Crystal & Symmetry & System & Theory & Result & experiment \\
\hline
Ag5Pd3Al & #44 & - & r2SCAN & distance from Al to its farthest first-shell neighbor 2.926 Å & - \\
Cu5Ge & #155 & - & HSE06 & V/N 12.4 Å^3/atom & - \\
Sc4PdAg3 & #123 & - & PET-OMAD-S (machine-learned potential) & elastic stiffness c44 49.61 GPa; ν_H 0.336; polycrystalline longitudinal sound velocity 4.501 km/s; isotropic aggregate V_S 2.237 km/s; Debye temperature from elastic constants 281.1 K & - \\
SnHg3S4 & P-43m & - & evGW0@PBEsol & calculated E_g 0.93 eV & - \\
Y2Mn2Ga2B & #12 & (100) plane strained biaxially by -0.5% & SOGGA & electronic density of states near the Fermi level (within about 0.2 eV) 0.620 states/eV per atom & - \\
C2H6N10O2 & #2 & pressurized to 2 GPa & DD-RSH-CAM & calculated E_g 5.91 eV & - \\
Mn3Ge & #194 & pressurized to 4 GPa & SOGGA & total magnetic moment per atom 1.07 μB per atom & Mn3Ge (D0_22, I4/mmm) at ambient pressure: saturation moment per atom 0.23 μB (298 K, composition Mn3.4Ge) \\
Pd2Pt3Ni2 & #107 & - & r2SCAN-L & electronic density of states near the Fermi level (within about 0.2 eV) 1.443 states/eV per atom; spin polarisation of the electronic states near the Fermi level -22.03 %; largest atomic spin magnetic moment 0.757 μB & - \\